Simulation summary

| crystal | symmetry | theory | result |
|---|---|---|---|
| trigonal GdHf2N3 | P-3m1, No. 164 | r2SCAN | ΔEf -1.90 eV/atom |
| monoclinic Ba2CdCl6 | P2_1/c, No. 14 | r2SCAN+rVV10 | rigidity modulus 12 GPa; tensile modulus 32 GPa |